At the r2SCAN with HSE06 band edges level, C on N's site in Ca5Si2N6 (C2/m) (site 4i at 0.36 0 0.07, in the growth that favours it most) shows a formation energy in the +1 charge state with the Fermi level at the valence band maximum of 0.95 eV, a formation energy in the 0 charge state with the Fermi level at the valence band maximum of 1.29 eV and a formation energy in the -1 charge state with the Fermi level at the valence band maximum of 2.78 eV.
At the r2SCAN with HSE06 band edges level, Zn on In's site in ZnIn2SnP4 (I-42m) (in the growth that favours it most) shows a formation energy in the +1 charge state with the Fermi level at the valence band maximum of 1.52 eV, a formation energy in the 0 charge state with the Fermi level at the valence band maximum of 0.87 eV and a formation energy in the -1 charge state with the Fermi level at the valence band maximum of 0.91 eV.
At the r2SCAN with HSE06 band edges level, S-site Cl (ClS) in triclinic Ag$_{10}$Si$_3$S$_{11}$ (P$\bar{1}$, no. 2) (Wyckoff 2i, x = 0.47, y = 0.5, z = 0.16, growth conditions giving the defect its lowest formation energy) shows a formation energy in the +1 charge state with the Fermi level at the valence band maximum of -0.12 eV and a formation energy in the -1 charge state with the Fermi level at the valence band maximum of 3.23 eV.
According to r2SCAN with HSE06 band edges, Cu vacancy in BaCu6Ge2S8 (Pbcm) (site 8e at 0.44 0.59 0.55, in the growth that favours it most) has a formation energy in the 0 charge state with the Fermi level at the valence band maximum of 1.09 eV and a formation energy in the -1 charge state with the Fermi level at the valence band maximum of 1.18 eV.
At the r2SCAN+rVV10 with HSE06 band edges level, In-site Mg (MgIn) in luzonite-type In$_3$GaAs$_4$ (P$\bar{4}$3m, no. 215) (at the allowed chemical potentials that minimize its formation energy) shows a formation energy in the 0 charge state with the Fermi level at the valence band maximum of 0.83 eV and a formation energy in the -1 charge state with the Fermi level at the valence band maximum of 0.85 eV.
At the r2SCAN+rVV10 with HSE06 band edges level, a Tm-site vacancy (VTm) in orthorhombic CsTmZnSe$_3$ (Cmcm, no. 63) (at the allowed chemical potentials that minimize its formation energy) (remark: further charges may be stable) shows a formation energy in the -3 charge state with the Fermi level at the valence band maximum of 5.71 eV.
According to r2SCAN with HSE06 band edges, H in an interstitial position (H$_{\mathrm{i}}$) in monoclinic bismuth tetroxide (BiO$_2$) (C2/c, no. 15) (assuming phase equilibrium with the bulk decomposition products) (remark: further charges may be stable) has a formation energy in the +1 charge state with the Fermi level at the valence band maximum of -1.36 eV and a formation energy in the -1 charge state with the Fermi level at the valence band maximum of 3.10 eV.
According to r2SCAN+rVV10 with HSE06 band edges, Zn vacancy in AgZn2AlTe4 (I-42m) (in the growth that favours it most) has a formation energy in the +2 charge state with the Fermi level at the valence band maximum of 2.51 eV, a formation energy in the 0 charge state with the Fermi level at the valence band maximum of 1.77 eV, a formation energy in the -1 charge state with the Fermi level at the valence band maximum of 1.88 eV and a formation energy in the -2 charge state with the Fermi level at the valence band maximum of 2.31 eV.